Computed values

Q: What does SCAN give for lithium calcium silicate (Li2CaSiO4) (I-42m) (at 10 GPa)?
A: The theoretical bandgap energy is 6.76 eV.

Q: What does PBE+D3 give for B2NP (P-6m2)?
A: The hole effective mass (harmonic mean over directions) is 0.099 m_0.

Task: estimate the LDA result for Pt7NiGe2Si6 (Pm) (-0.8% uniaxial strain along [100]).
Answer: a-axis lattice constant 8.036 Å, cell length b 3.601 Å, length of lattice vector c 8.121 Å, D_calc 12.31 g cm⁻³, ⟨dNN⟩ 2.383 Å and shortest center-to-vertex distance in the Ni coordination polyhedron 2.344 Å

Q: What does PBEsol give for tetragonal lanthanum dicarbide (+0.8% uniaxial strain along [001])?
A: The theoretical bandgap energy is 0.00 eV.
In the lab, unstrained LaC2 (tI6 (CaC2 type), I4/mmm) shows a band gap of 0 eV (a metal, no gap).

Task: estimate the PBEsol result for γ-TiCu (P4/nmm) (+1.5% biaxial strain in the (001) plane) (remark: doubtful).
Answer: maximum distance from Ti to its first-shell neighbors 3.128 Å

Task: estimate the PBEsol result for TaVSe5 (I4mm).
Answer: net spin moment 0.03 μ_B/atom

Task: estimate the PBE+D3(BJ) result for TaSn2S3Se3 (P3m1) (at 1.5 GPa).
Answer: a-axis lattice constant 3.605 Å, length of lattice vector c 17.33 Å, D_calc 6.398 g cm⁻³, ⟨dNN⟩ 2.593 Å, shortest center-to-vertex distance in the Ta coordination polyhedron 2.618 Å and maximum distance from Ta to its first-shell neighbors 2.621 Å

Task: estimate the SevenNet-l3i5 (machine-learned potential) result for cubic calcium titanium oxide (Pm-3m).
Answer: E_f -3.08 eV/atom
As measured, CaTiO3 (perovskite, Pnma) has a formation enthalpy of -1661 kJ/mol (298.15 K).

Q: What does r²SCAN give for a two-dimensional (2D) nanosheet of NbZrS2Te2 (-2.4% biaxial strain in its plane)?
A: The WF is 4.80 eV.

Task: estimate the LDA result for a sheet of Ga3Te2Se (remark: doubtful).
Answer: VBM depth below vacuum 5.24 eV

Q: What does PET-MAD-S 1.6 (machine-learned potential) give for In2TeS (Ima2) (remark: without LO-TO splitting)?
A: The maximum zone-center phonon frequency (no LO-TO splitting) is 297 cm-1.

Task: estimate the PET-OMAD-S (machine-learned potential) result for NbMoN2 (P-6m2).
Answer: atomic volume 10.2 Å³ per atom